Computed values

Formula & Symmetry & System & Method & Remark & Formation enthalpy [eV atom⁻¹] & experimental value \\
\hline
LaNi2P2 & I4/mmm & - & PET-OMat-S (machine-learned potential) & - & -1.01 & - \\
LaLuH4 & P4/mmm & 1 + 1 superlattice & HSE06 hybrid DFT & doubtful: it includes the strain energy of another functional's geometry & -0.72 & - \\
CaInAuAl & Cmc2$_1$ & - & r2SCAN meta-GGA & - & -0.62 & - \\
SrLi2O2 & I41/amd & - & SevenNet-l3i5 (machine-learned potential) & - & -2.02 & - \\
Y2SnTe4 & C2/m & - & vdW-DF3-opt1 & doubtful: it includes the strain energy of another functional's geometry & -1.07 & - \\
RbAuS & Cmcm & - & r2SCAN meta-GGA & - & -0.90 & - \\
Ta3Mo2Rh & P4/mmm & - & HSE06 hybrid DFT & doubtful: it includes the strain energy of another functional's geometry & -0.39 & - \\
In$_2$Al$_2$Te$_5$S & Cm & - & rVV10 & - & -0.35 & - \\
AlB$_6$N$_4$P$_3$ & R3m & - & DFT (PBEsol) & - & -0.51 & - \\
V$_6$IrNi & Pm-3 & - & r2SCAN meta-GGA & - & -0.36 & - \\
V$_3$In & Pm-3n & - & AM05 & - & 0.13 & - \\
NaCuC$_2$ & P4/mmm & - & DFT (PBEsol) & - & 0.42 & - \\
SrLa$_2$SnO$_6$ & R-3 & - & r2SCAN+rVV10 & - & -3.08 & - \\
HfV$_2$B$_6$ & P6/mmm & - & DFT-LDA & - & -0.87 & - \\
Mg$_4$AlSn & P4/mmm & - & vdW-DF2 & - & -0.06 & - \\
Cs$_8$AsPI$_2$ & C2/m & - & DFT-LDA & doubtful: it includes the strain energy of another functional's geometry & -0.78 & - \\
Co3IrGeSi3 & R3 & - & HSE06 hybrid DFT & - & -0.33 & - \\
KNaS & P4/nmm & - & DFT (PBEsol) & - & -1.06 & - \\
HfTi$_3$N$_4$Br$_4$ & Pm & - & MACE-MPA-0+D3(BJ) (machine-learned potential) & - & -1.67 & - \\
MgCoO$_2$ & P4/mmm & - & SOGGA & not the ground state & -1.63 & - \\
SrCaNCl & R-3m & - & revTPSS & - & -1.55 & - \\
BaZnGaSn$_2$ & I-4m2 & - & optB88-vdW & doubtful: it includes the strain energy of another functional's geometry & -0.36 & - \\
Rb$_2$TeCl$_4$I$_2$ & I4/m & - & vdW-DF3-opt2 & doubtful: it includes the strain energy of another functional's geometry & -1.34 & - \\
Ba$_2$SrMg$_2$As$_4$ & C2/m & - & PET-OMat-S (machine-learned potential) & - & -0.98 & - \\
SrAu2Cd & R-3m & - & DFT (PBEsol) & - & -0.52 & - \\
Ca2Al2O5 & Ima2 & - & DFT-LDA & - & -3.47 & Ca2Al2O5 (phase not stated): formation enthalpy = -704 kcal/mol (298 K) \\
Cu$_2$CdSnS$_2$Te$_2$ & C2 & - & HSE06 hybrid DFT & - & -0.42 & - \\
Ga$_2$Mn$_2$Y & I4/mmm & - & BEEF-vdW & not the ground state & -0.28 & - \\
In$_2$GaSb$_2$As & P3m1 & - & TM & doubtful: it includes the strain energy of another functional's geometry & -0.08 & - \\
chalcopyrite BeCN$_2$ & I-42d & - & HSE06 hybrid DFT & doubtful & -0.46 & - \\
SnGeSiO$_6$ & P312 & - & optB88-vdW & - & -2.19 & - \\
Ru4Al3Si & Pmmm & - & PET-OMat-S (machine-learned potential) & - & -0.67 & - \\